DFT results

1. amorphous Si75C17O8 at 2.451 g/cm³: r2SCAN+rVV10 (remark: a learned potential made the glass; this method failed its lab check; its conductivities tend to be low) κ_AF at 100 K 0.407 W/m-K, κ_AF at 150 K 0.559 W/m-K, κ_AF at 200 K 0.650 W/m-K, κ_AF at 250 K 0.706 W/m-K, κ_AF at 400 K 0.781 W/m-K, κ_AF at 500 K 0.802 W/m-K
2. amorphous silicon aluminum boron magnesium oxide (Al/(Si+Al+B+Mg) = 0.28, B/(Si+Al+B+Mg) = 0.2, Mg/(Si+Al+B+Mg) = 0.17): r2SCAN+rVV10 (remark: a learned potential made the glass; this method failed its lab check; its conductivities tend to be low) κ_AF at 600 K 1.10 W/m-K
3. amorphous SiON (37.3 at.% Si, 38.9 at.% O and 23.8 at.% N): r2SCAN+rVV10 (remark: a learned potential made the glass; the cells have voids; this method failed its lab check; its conductivities tend to be low) κ_AF at 100 K 0.454 W/m-K, κ_AF at 150 K 0.696 W/m-K, κ_AF at 200 K 0.876 W/m-K, κ_AF at 250 K 1.01 W/m-K, κ_AF at 400 K 1.25 W/m-K, κ_AF at 500 K 1.34 W/m-K
4. amorphous tantalum bismuth oxide (Bi/(Ta+Bi) = 0.47): r2SCAN+rVV10 (remark: a learned potential made the glass; this method failed its lab check; its conductivities tend to be low) κ_AF at 100 K 0.320 W/m-K, κ_AF at 150 K 0.428 W/m-K, κ_AF at 200 K 0.507 W/m-K, κ_AF at 250 K 0.565 W/m-K, κ_AF at 400 K 0.660 W/m-K, κ_AF at 500 K 0.690 W/m-K
5. amorphous zirconium magnesium oxide (Mg/(Zr+Mg) = 0.43): r2SCAN+rVV10 (remark: a learned potential made the glass; this method failed its lab check; its conductivities tend to be low) κ_AF at 600 K 1.23 W/m-K
6. amorphous Ta50Si43Ti7 oxide: r2SCAN+rVV10 (remark: a learned potential made the glass; this method failed its lab check; its conductivities tend to be low) κ_AF at 100 K 0.350 W/m-K, κ_AF at 150 K 0.465 W/m-K, κ_AF at 200 K 0.545 W/m-K, κ_AF at 250 K 0.605 W/m-K, κ_AF at 400 K 0.717 W/m-K, κ_AF at 500 K 0.759 W/m-K
7. amorphous As37Ga23S40: r2SCAN+rVV10 (remark: a learned potential made the glass; this method failed its lab check; its conductivities tend to be low) κ_AF at 600 K 0.223 W/m-K
8. amorphous As11Sb10Se79: r2SCAN+rVV10 (remark: a learned potential made the glass; this method failed its lab check; its conductivities tend to be low) κ_AF at 600 K 0.137 W/m-K
9. amorphous tantalum aluminum germanium oxide (Al/(Ta+Al+Ge) = 0.24, Ge/(Ta+Al+Ge) = 0.16): r2SCAN+rVV10 (remark: a learned potential made the glass; this method failed its lab check; its conductivities tend to be low) κ_AF at 600 K 0.839 W/m-K
10. amorphous SiLaAlON (27.8 at.% Si, 7.9 at.% La, 5.8 at.% Al, 23.4 at.% O and 35.1 at.% N): r2SCAN+rVV10 (remark: a learned potential made the glass; this method failed its lab check; its conductivities tend to be low) κ_AF at 600 K 1.17 W/m-K
11. amorphous tantalum niobium oxide (Ta0.6Nb0.4O2.5): r2SCAN+rVV10 (remark: a learned potential made the glass; this method failed its lab check; its conductivities tend to be low) κ_AF at 600 K 0.834 W/m-K
12. amorphous hafnium tantalum lanthanum oxide (Ta/(Hf+Ta+La) = 0.25, La/(Hf+Ta+La) = 0.21): r2SCAN+rVV10 (remark: a learned potential made the glass; this method failed its lab check; its conductivities tend to be low) κ_AF at 100 K 0.401 W/m-K, κ_AF at 150 K 0.544 W/m-K, κ_AF at 200 K 0.651 W/m-K, κ_AF at 250 K 0.729 W/m-K, κ_AF at 400 K 0.854 W/m-K, κ_AF at 500 K 0.893 W/m-K
13. amorphous SiC9 (density 2.062 g/cm³): r2SCAN+rVV10 (remark: a learned potential made the glass; this method failed its lab check; its conductivities tend to be low) κ_AF at 600 K 1.98 W/m-K
14. amorphous magnesium aluminum silicon oxide (Al/(Mg+Al+Si) = 0.33, Si/(Mg+Al+Si) = 0.31): r2SCAN+rVV10 (remark: a learned potential made the glass; this method failed its lab check; its conductivities tend to be low) κ_AF at 100 K 0.534 W/m-K, κ_AF at 150 K 0.801 W/m-K, κ_AF at 200 K 0.989 W/m-K, κ_AF at 250 K 1.12 W/m-K, κ_AF at 400 K 1.33 W/m-K, κ_AF at 500 K 1.40 W/m-K
15. amorphous Al63Si32B5 oxynitride with 33% N: r2SCAN+rVV10 (remark: a learned potential made the glass; this method failed its lab check; its conductivities tend to be low) κ_AF at 600 K 1.60 W/m-K
16. amorphous B0.663N0.337:H (11 at.% H, density 1.821 g/cm³): r2SCAN+rVV10 (remark: a learned potential made the glass; this method failed its lab check; its conductivities tend to be low) κ_AF at 600 K 1.58 W/m-K